Calculated properties

Formula & Space group & System & Method & Remark & Result \\
\hline
β-phase Ga₂O₃ (010) facet with a hydroxyl layer of 5.8 terminally bound and 5.8 bridge-bonded OH per nm² & - & surface O atom (bonded to H and Ga, and to Ti of the adsorbate; 0.3 Å below the adsorbate-free surface's top heavy atom) beside the adsorbed product of the step O-H* + Ti(NMe2)4 → O-Ti(NMe2)3* + HNMe2, areal coverage of 0.73 per square nanometer & HSE06 ΔSCF on r²SCAN+rVV10 geometries & its lab check passed, but had no case like this; the product may have lower forms & core-level O 1s binding energy (from the vacuum level of the adsorbate-free surface, calibrated to one measured line) 537.19 eV; core-level O 1s binding-energy shift (relative to the substrate's own line) 1.44 eV \\
the reaction Mo((CH3)3CN)2Cl2* → Mo((CH3)3CN)2Cl* + Cl* on Mo(110) precovered with 2.3 (CH3)3CN per nm² & - & 1.75 nm² cell & optB88-vdW//rev-vdW-DF2 & the same calculation in rev-vdW-DF2 missed its lab check on clean surfaces' barriers; the saddle has no imaginary mode on a rigid slab & energy of the transition state relative to the gas-phase reactant -3.45 eV \\
NH₄⁺-assisted Si–Ge cleavage by aqueous HF₂⁻ in the SiH₂(OH)-GeH₃ model of SiGe & - & 1 M pre-complexed etchant, +3 explicit H2O, associative route & ωB97M-V/SMD//B3LYP-D4 & this method missed its lab check & Gibbs energy of the reactant complex relative to the separated reactants (25 °C) 21.7 kJ/mol; Gibbs energy of the first transition state relative to the separated reactants (Si-F forms and 2 H transfers, 25 °C) 57.3 kJ/mol; Gibbs energy of the first intermediate relative to the separated reactants (adduct, 25 °C) 38.3 kJ/mol; Gibbs energy of the second transition state relative to the separated reactants (Si-Ge breaks, 25 °C) 47.6 kJ/mol; Gibbs energy of the second intermediate relative to the separated reactants (with the bond broken and a new group on the center, 25 °C) 36.7 kJ/mol; Gibbs energy of the third transition state relative to the separated reactants (3 H transfers, 25 °C) 42.7 kJ/mol \\
transition state of the gas-phase protolysis Ir(MeCp)(chd) + HBr → Ir(chd)Br + MeCpH & - & singlet path; MeCpH: 1-methylcyclopentadiene, chd: 1,3-cyclohexadiene & ωB97X-D3(BJ) & - & magnitude of the imaginary frequency 190 cm-1; total Hirshfeld charge on the first reactant's atoms 0.56 e \\
Pb_Mo in free-standing monolayer 2H-MoS₂ & - & - & hybrid DFT (HSE06) & the same atoms are lower as another defect; such values missed their lab check & transition level above valence band (+1/0) 0.42 eV; transition level below conduction band (+1/0) 1.80 eV; transition level relative to the vacuum level (+1/0) -5.95 eV; transition level above valence band (0/-1) 1.25 eV; transition level below conduction band (0/-1) 0.97 eV; transition level relative to the vacuum level (0/-1) -5.12 eV \\
hydroxylated α-Al2O3(0001), with 15.3 bridging OH per nm² & - & C atom (in a molecule with no bond to the surface; bonded to 3 H and Si; one of 3 alike) of intact adsorbed SiMe3(OEt), coverage 0.73 per nm² & r²SCAN+rVV10 & - & bond length C-H 1.09 Å; bond length C-Si 1.87 Å; height above the adsorbate-free surface's top heavy atom 3.2 Å \\
amorphous Ga-Zn oxide (Ga:Zn = 5:1) & - & Ga atom (bonded to 5 O; to 4 O without the defect; 3.97 Å from the defect) at an O vacancy (charge 0; the missing O was bonded to 3 Ga; nearest metals Ga at 1.6 Å, Ga at 1.7 Å, Ga at 2.3 Å, Ga at 3.2 Å and Ga at 3.3 Å) & LAK on r²SCAN geometries & such values missed their lab check; a learned potential made the glass; includes a lasting rearrangement of the glass & quadrupole coupling C_Q of ⁷¹Ga -14.7 MHz \\
Mo₃Si & Pm3̄n, no. 223 & Ag atom occupying a Mo lattice site (AgMo) & optB86b-vdW on r²SCAN geometries & not checked against measurements & solution energy (against bulk Ag and bulk Mo) 2.98 eV \\
amorphous SiO₂ slab bearing 4.1 OH per square nanometer of surface & - & band of the N-C stretch of CH3 bonded to N (mixed with the N-C stretch of CH2 bonded to C and N; the higher in wavenumber of 2 such; one mode per cell) at the reacting site before the step (O)2Hf(NEtMe)2* + H2O → (O)2Hf(NEtMe)(OH)* + HNEtMe (earlier: Hf(NEtMe)4 binds at O-H and loses NEtMe as HNEtMe, then the grafted group loses NEtMe as HNEtMe to another O-H), 1.5 nm² supercell & r²SCAN+rVV10 & not checked against measurements; one small patch, and a learned potential made the glass & infrared intensity (per cell, field normal to the surface) 8.0 km/mol \\
BaTiO3 & P4mm & tetragonal perovskite structure, in shear on (011) along [100], other stresses relaxed & DFT (r2SCAN) & in r2SCAN the structure is unstable, or nearly so, even before it's strained & volume change (at 1.4% shear strain) 0.4 %; volume change (at 1.92% shear strain) 0.5 %; volume change (at 2.4% shear strain) 0.5 %; volume change (at 3.5% shear strain) 0.7 %; volume change (at 7% shear strain) 1.4 %; volume change (at 10.5% shear strain) 2.5 % \\
the gas-phase dissociative electron attachment e⁻ + PH2(hmds) → PH2 + hmds⁻ & - & hmds: bis(trimethylsilyl)amido & r²SCAN-D4//ωB97X-D3(BJ) & not checked against measurements & thermochemical threshold energy at 0 K 0.61 eV \\
amorphous Si2N2O with 1.7 NH2, 3.4 OH and 3.4 NH per nm² & - & etch step (*O)SiF3 + HF(g) → *OH + SiF4(g) (HF breaking the last Si-O back bond, with a neighbouring group of the surface as the proton's relay; once the site has reacted with 2 HF; the site also has a dative bond to *NH2), at the Si that starts bonded to F at 1.64, F at 1.64, F at 1.67, N at 1.74 and O at 1.77 Å, whose 1.77 Å bond breaks, 1.18 nm² cell & r²SCAN+rVV10 & its edge-sharing tetrahedra may be unusually reactive; one patch of a glass that a learned potential made; one site of one small amorphous model; other bonds change too; the reference surface relaxed to a lower form; the surface is metastable, as it has a lower form & zero-point correction to the reaction energy (from the separated reactants to the separated products) 0.01 eV \\
aqueous cleavage of the Ti-O bond of Ti(OH)₃-OTi(OH)₃ (a cluster model of TiO₂) by oxalic acid & - & plus 3 explicit H2O, etchant conc. 1 M, route beginning with attachment of the incoming group to the metal & r²SCAN-D4/SMD//B3LYP-D4 & this method missed its lab check; the metal has fewer neighbors than in many solids, so may react far more easily than its film; the metal may hold too few waters; ωB97M-V's barriers on metals are below measured ones; forms with a further bridge, which can be much lower, were left out & Gibbs energy barrier at 25 °C (largest rise from the reactants or any minimum reached first) 57.5 kJ/mol; log10 of the Eyring rate per bond in s⁻¹ (25 °C, 1 mol/L of etchant) 2.7 \\
the reaction HfCpCl2* → HfCpCl* + Cl* on Si-terminated HfSi(210) (axes b < c < a) & - & - & harmonic transition-state theory on optB88-vdW//rev-vdW-DF2 & the same calculation in rev-vdW-DF2 missed its lab check on barriers; a lower minimum than the products' lies just after the saddle & log10 of the backward rate constant in s⁻¹ (300 °C, per site at unit coverages) 10.4 \\
Ge(100)-(2×1):F with one F per dimer atom & - & etch step (*Ge)2(*GeF)GeF + HF(g) → (*Ge)2GeF2 + *GeHF (HF breaking the Ge-Ge dimer bond), 1.28 nm² supercell & rev-vdW-DF2//r²SCAN+rVV10 & r2SCAN+rVV10 missed its lab check on barriers & activation barrier (from the adsorbed state) 1.17 eV \\
SiO2 on Si(001) under 1.5% biaxial tension & - & Si atom (bonded to 1 O at 1.66 Å and 3 Si at 2.34 to 2.39 Å; 2.4 Å from the defect's centre; 3.5 Å into the Si from the interface) at a Si vacancy (charge +2; 2.1 Å into the Si from the interface) in a stack & r²SCAN ΔSCF on HSE06 geometries & atoms' shifts narrowly missed their lab check; one small model of the interface; atoms move off their sites; the frozen core made Si's shifts 12% too large in test molecules & core-level Si 2p binding-energy shift (relative to the same atom without the defect) 1.52 eV \\
third transition state in the aqueous cleavage of the Al-O bond of Al(OH)2(H2O)-OSi(OH)3 (a cluster model of a silicate of Al) by HF with H3O⁺ & - & 3 further explicit waters, etchant at 1 mol/L, its parts already together, a path on which the metal first binds the new group; at this point: Al-O breaks & B3LYP-D4/C-PCM & - & magnitude of the imaginary frequency 74 cm-1 \\
β-Si₃N₄ & - & Si–Ti defect pair (SiN–TiSi), charge +3, spin 1, on the N site with 3 Si at a mean 1.74 Å, about Cs symmetry, nucleus: Si with 3 N at 1.70 to 1.75 Å, 2.71 Å from the atom with the most spin, mean of 2 alike & PBEsol on HSE06 geometries & - & net spin on the atom (in its Voronoi cell) 0.070 electrons \\
a-In-Zn-O (cation ratio In:Zn = 1:3) & - & O atom (bonded to 1 In and 3 Zn at 1.98 to 2.33 Å), quenched sample no. 5, free of defects & HSE06 on r²SCAN geometries & such values missed their lab check; a learned potential made the glass & quadrupole coupling C_Q of ¹⁷O 2.81 MHz \\
the reaction Ru(acac)3* → Ru(acac)2* + acac* on Ru(10-15) precovered with 5.9 CO per nm² & - & 1.69 nm² cell, acac: acetylacetonate & harmonic transition-state theory on r²SCAN+rVV10//rev-vdW-DF2 & the same calculation in rev-vdW-DF2 missed its lab check on clean surfaces' barriers; any barrier to entering the layer is left out; may be too fast, as any rise to the separated fragments isn't counted & log10 of the reaction probability per collision from the gas (300 °C, if the layer doesn't block it) 0.0 \\
amorphous In-Ga-Zn oxide (In:Ga:Zn = 1:1:4) & - & Zn atom (bonded to 4 O; 3.89 Å from the defect) (the lower in shift of 2 such) at an O vacancy with one H 4.2 Å away (charge -1; as H on metal; the missing O was bonded to 1 In and 3 Zn; the metals nearest to the vacant site are Ga at 1.5 Å, In at 1.8 Å, Zn at 2.5 Å, Zn at 2.6 Å and Zn at 3.3 Å) & DFT (r2SCAN) & not checked against measurements; a learned potential made the glass; metals trap two of the electrons, and in HSE06 such forms are almost never as stable as charge +1; without the cell's charged background, about 0.2 eV higher per unit of positive charge; with the core hole its sign may differ & initial-state Zn 1s binding-energy shift (relative to its element's mean in the defect-free film) -0.07 eV; initial-state Zn 1s binding-energy shift (relative to the same atom without the defect) 0.01 eV \\
the gas-phase protolysis Ru(CH3)Cp(CO)2 + HI → Ru(CH3)I(CO)2 + CpH & - & - & ωB97X-D3(BJ) & - & activation entropy at 298 K and 1 bar (from separated reactants, singlet path) -146.9 J/(mol K); zero-point contribution to the activation enthalpy (from separated reactants, singlet path) 1.7 kJ/mol \\
amorphous InGaZnO₄ slab bearing 6.9 OH per square nanometer of surface & - & band of the Mo-Cl stretch of Cl bonded to Mo (mixed with the In-O stretch of OH bonded to Ga and In; one mode per cell) at the reacting site before the step O-H* + O-MoO2Cl* → (O)2MoO2* + HCl (earlier: MoO2Cl2 binds at O-H and loses Cl as HCl), 1.2 nm² supercell & DFT (PBEsol) & not checked against measurements; one small patch, and a learned potential made the glass; less sure, as it couples to atoms that were held; rough, from few k-points & infrared intensity (per cell, summed over both in-plane directions) 13 km/mol \\
rupture of the silicon-silicon bond in SiH(OSiH₃)(SiH₃)-SiH₃ (a molecular model of native oxide on Si) on attack by the HF₂⁻ ion in water & - & 3 added explicit waters, c(etchant) = 1 mol/L, along the associative path & PBE0-D3(BJ)/SMD//B3LYP-D4 & this method missed its lab check; no saddle was found, so a constrained structure stands in for it; in ωB97M-V/SMD it lies below a neighboring minimum, so is no barrier from that side & Gibbs energy of the first transition state relative to the separated reactants (Si-F forms, 25 °C) 40.2 kJ/mol \\